formula, space group, system, functional, remark, result
low-density a-InGaZnO4 model with ρ = 5.53 g·cm⁻³, -, "Ga atom (bonded to 4 O; 2.48 Å from the defect) at an O vacancy (charge 0; the missing O was bonded to 1 In and 2 Ga; nearest metals Ga at 1.6 Å, In at 1.7 Å, Ga at 2.5 Å, Zn at 3.0 Å and Ga at 3.5 Å)", HSE06 on r2SCAN geometries, such values missed their lab check; a learned potential made the glass, quadrupole coupling C_Q of ⁷¹Ga 19.7 MHz
"otherwise H-covered Si(001)-2×1, with its top layer of Ge", -, "gain peak (mostly the antisymmetric stretch of H bonded to B and Ge) in the infrared difference spectrum (after less before, reacting groups only, field normal to the surface, 20 cm-1 line width) of the step B2H6(g) → BH3* + BH3(g) (at the two atoms of one dimer (bare Ge and bare Ge)), 2.4 nm² cell", r2SCAN+rVV10, "not checked against measurements; this method's intensities are noisy on Si and Ge, and weak ones by twofold or more; the product may have lower forms", "infrared intensity gained (per cell, as that of one line of the same height) 8.5 km/mol"
freestanding GaN thin film with (0001) orientation and 2 cation layers derived from the wurtzite structure (P63mc), -, "2×2 cell, with 3 × (F⁻ added on the positive face and H⁺ added on the negative face) per 35 Å² cell", PBEsol on r2SCAN+rVV10 geometries, "not checked against measurements; rough, as the bare film leaves this phase", "energy change from the bare film (per pair of charges put on the faces, taking up HF, negative if favorable) -1.662 eV"
cyclo[CH(SiH3)CHCHCHCH] adsorbed on Si/Ti-terminated C54-TiSi2(131) (axes a < b < c), -, -, detailed balance with unit sticking on optB88-vdW//rev-vdW-DF2, the same calculation in rev-vdW-DF2 missed its lab check on binding energies, log10 of the desorption rate constant in s⁻¹ (200 °C) -4.0; log10 of the desorption rate constant in s⁻¹ (300 °C) 0.1; log10 of the desorption rate constant in s⁻¹ (400 °C) 2.9
amorphous SiBCN with 8 at.% H (Si28B24N54C8H10 model), -, "reaction Si-N + H2O → Si-OH + H-N of one molecule with one Si-N bond, at one 1.84 Å bond picked for a low transition state, with the attacked Si bonded to 4 N, and the leaving N to 3 Si at angles of 108° and 129° to the bond", r2SCAN on r2SCAN+rVV10 geometries, the same calculation in r2SCAN+rVV10 missed its lab check on reaction energies; the glass is a bond-switching model; this glass's gap and easiest reactions may be those of defects, "reaction energy (from the free gas and the empty glass, negative if favourable) -1.99 eV"
Ru1 Si1, "Pm-3m, no. 221", "freestanding nanowire (growth direction [100], diameter 0.47 nm), 4 atoms per repeat, as Ru2Si2", r2SCAN, not checked against measurements, excess energy over the bulk crystal (0 K) 1.747 eV/atom; excess energy per nominal surface area (0 K) 2.63 J/m²
missing O atom near the interface of amorphous HfO2 with amorphous InGaZn4O7, -, "0.2 Å into the amorphous HfO2 from interface 1, total charge 0, reaction: the O vacancy + H2 → 2 H on its cations", r2SCAN, "one path at one site in one model; more than one step, with one saddle converged; only H's modes are counted; not checked against measurements", zero-point correction to the forward barrier (with hydrogen) -0.001 eV; zero-point correction to the forward barrier (with deuterium) -0.001 eV; zero-point correction to the reverse barrier (with hydrogen) 0.047 eV; zero-point correction to the reverse barrier (with deuterium) 0.033 eV; zero-point correction to the reaction energy (with hydrogen) -0.048 eV; zero-point correction to the reaction energy (with deuterium) -0.034 eV
Al3 Au1 La1, "I4mm, no. 107", r2SCAN structure, LAK, -, "product ρλ of resistivity and mean free path (constant mean free path, along a) 22.2 ×10⁻¹⁶ Ω m²; product ρλ of resistivity and mean free path (constant mean free path, along c) 23.7 ×10⁻¹⁶ Ω m²; product ρλ of resistivity and mean free path (constant mean free path, from the conductivity's mean over directions) 22.7 ×10⁻¹⁶ Ω m²"
W on Mo's site beside an adatom of H in free-standing monolayer 2H-MoS2, -, -, r2SCAN+rVV10, such values missed their lab check, transition level above valence band (+1/0) 0.99 eV; transition level below conduction band (+1/0) 0.78 eV; transition level relative to the vacuum level (+1/0) -5.17 eV; transition level above valence band (0/-1) 1.83 eV; transition level below conduction band (0/-1) -0.06 eV; transition level relative to the vacuum level (0/-1) -4.33 eV
pristine iridium (111) substrate, -, "O atom (bonded to Mo) of intact adsorbed MoO2Cl2, coverage 0.98 per nm²", r2SCAN on r2SCAN+rVV10 geometries, "partly dissociated, with a bond stretched by over 18%; at best metastable, as a reacted form is lower", "Bader charge of O (ground state) -0.76 e; Bader charge of O (with the core hole, counting its charge) -0.57 e; adsorbate's gain of Bader electrons with the core hole (which overstates the charge transfer) 0.88"
"freestanding (011)-oriented HfO2 thin film 8 cation layers thick, cut from the ferroelectric orthorhombic Pca2_1 phase", -, "polar axis c, with 1 × (O replaced by N on the positive face and H⁺ added on the negative face) per 37 Å² cell", r2SCAN+rVV10, not checked against measurements, mean bond length of N bound to 4 cations (inside the film) 2.13 Å; mean Bader charge of N bound to 4 cations (inside the film) -1.63 e
homogeneous gas reaction in which Ru(C6H6) oxidatively adds CH3OH to afford RuH(C6H6)(CH3O), -, -, ωB97M-V//ωB97X-D3(BJ) (ωB97X-V for some structures), -, "Eckart tunneling factor at the highest transition state (100 °C, singlet path) 1.8; Eckart tunneling factor at the highest transition state (200 °C, singlet path) 1.5; Eckart tunneling factor at the highest transition state (300 °C, singlet path) 1.3; Eckart tunneling factor at the highest transition state (400 °C, singlet path) 1.2"
aqueous [MnF(OH)(H2O)4]⁺, -, "octahedral, quintet", B3LYP-D4/C-PCM with no outer waters, -, highest harmonic wavenumber 3819 cm-1
pseudomorphic W on Ir(110), -, -, r2SCAN+rVV10, -, biaxial misfit strain (positive if stretched) (against fcc (110) at the same volume per atom) -3.7 %
"HfCp(NMe2)3 adsorbed on Si0.5Ge0.5(100)-(2×1), with one H on each dimer atom", -, "coverage 0.82 per nm², intact", RPBE-D3//r2SCAN+rVV10, not checked against measurements; one random arrangement of the alloy, adsorption energy (negative if bound) -0.64 eV
"Nb-substituted Hf0.5Zr0.5O2 in the antipolar orthorhombic Pbca structure with 12.5% dopant and 3.12% compensating vacancies, both on the cation sublattice", -, "stress-free, one quasi-random Zr14Hf13Nb4O64 cell", HSE06 on r2SCAN+rVV10 geometries, not checked against measurements, highest filled level relative to the polar Pca21 phase's (aligned at the anions) 0.01 eV; lowest empty level relative to the polar Pca21 phase's (aligned at the anions) -0.05 eV